Calculated properties

Calculations on V_{Pd} (q = 0) in triclinic Ba3PdSn3 [P-1, #2] (supercell size: 28 atoms) with GGA-PBEsol yield a density of states N(E) averaged over approximately EF ± 0.4 eV of 0.611 states/eV per atom. Calculations on the (11-20) surface of Rb2LiIrH6 [P-3m1] (5.9 Å film) with HSEsol+SOC (remark: doubtful: it includes the strain energy of another functional's geometry) yield a surface energy γ of 0.30 J m-2. With PET-OMat-S (machine-learned potential), we obtain for Ga substituting for Al in TiMo2Al [F-43m] (1 in 16) an energy of substitution of 0.15 eV. Calculations on a (111)-oriented film of Cs2MnBr6 (ca. 12 Å thick, in the ordered crystal's own setting, outermost Cs sites occupied by Tl) with GGA-PBEsol yield a nearest-neighbor distance averaged over all atoms of 2.658 Å, a thickness excluding van der Waals radii of 8.883 Å and a nearest-neighbour distance from a substitution site to the rest of the slab of 3.243 Å. Calculations on tetragonal Ni6Zn2N [P4/mmm, #123] with HISS yield a density of states N(E) averaged over approximately EF ± 0.4 eV of 0.371 states/eV per atom. With DFT-LDA, we obtain for a (100)-oriented film of MgHfBi (~11 Å slab cut parallel to {110} of the tetragonal parent structure, with Hg occupying the outermost Mg sites) a density of states N(E) averaged over approximately EF ± 0.2 eV of 0.419 states/eV per atom. Calculations on an orthorhombic CoFe(010) slab [Cmme, #67] (7.9 Å slab) with DFT-LDA yield a workfunction of 5.00 eV. With r²SCAN, we obtain for I_{Te} in monoclinic HfTe4 [C2/c, #15] (site fraction 1/24) a density of states N(E) averaged over approximately EF ± 0.4 eV of 0.219 states/eV per atom.